single Cu adatom at an Zn-substituted close-packed step of Cu(100), with every second edge atom replaced by Zn by r2SCAN+rVV10 (remark: this method missed its lab check on barriers; the added element's arrangement is assumed) -> Ea for hopping on the upper terrace 0.625 eV, edge-diffusion activation barrier at the lower step edge (hop mechanism) 0.404 eV, descent saddle-point energy for the hop mechanism, relative to the upper-edge adsorption site 0.883 eV, ES barrier for descent by hopping, E_saddle(step) − E_saddle(terrace) 0.367 eV, energy barrier for an adatom at the upper step edge to descend by exchange with a step-edge atom 0.392 eV, ESB for descent by exchange (descent transition state relative to terrace transition state) -0.124 eV
a single Ru adatom at an A step (with a square microfacet), with Ge in every third site of its edge, of Ru(0001) by r2SCAN+rVV10 (remark: this method missed its lab check on barriers; the program warned about an electronic state; functionals disagree on its spin; the slab's magnetism may be an artefact; the added element's arrangement is assumed) -> Ea for hopping on the upper terrace 0.471 eV, descent saddle-point energy for the hop mechanism, relative to the upper-edge adsorption site 0.841 eV, energy barrier for an adatom at the upper step edge to descend by exchange with a step-edge atom 0.358 eV
Mo/Ir(111) (single adatom, B step, triangular microfacet) by r2SCAN+rVV10 (remark: this method missed its lab check on barriers) -> Ea for hopping on the upper terrace 0.584 eV, descent saddle-point energy for the hop mechanism, relative to the upper-edge adsorption site 0.573 eV, ES barrier for descent by hopping, E_saddle(step) − E_saddle(terrace) 0.170 eV, energy barrier for an adatom at the upper step edge to descend by exchange with a step-edge atom 0.310 eV, ESB for descent by exchange (descent transition state relative to terrace transition state) -0.093 eV
single Rh adatom at an Si-substituted B-type step of Rh(111), with every second edge atom replaced by Si by RPBE (remark: the same calculation in r2SCAN+rVV10 missed its lab check on barriers; the added element's arrangement is assumed) -> Ea for hopping on the upper terrace 0.162 eV, edge-diffusion activation barrier at the lower step edge (hop mechanism) 1.002 eV, descent saddle-point energy for the hop mechanism, relative to the upper-edge adsorption site 0.270 eV, ES barrier for descent by hopping, E_saddle(step) − E_saddle(terrace) -0.498 eV, energy barrier for an adatom at the upper step edge to descend by exchange with a step-edge atom 0.345 eV, ESB for descent by exchange (descent transition state relative to terrace transition state) -0.423 eV